{"formula": "the intermediate in the aqueous cleavage of the Mo-N bond of MoO2(OH)-NHMoO2OH (a cluster model of the oxidised surface of a nitride of Mo) by HF2⁻", "case": "3 further explicit waters, etchant at 1 mol/L, a path on which the metal first binds the new group; at this point: with the bond whole and a new group other than water on the metal", "xc": "B3LYP-D4/C-PCM", "molybdenum–nitrogen separation along the bond to the leaving group [angstrom]": 2.244, "d(Mo–F) of the new bond [angstrom]": 2.025, "entering group–reaction centre–leaving group bond angle [deg]": 77}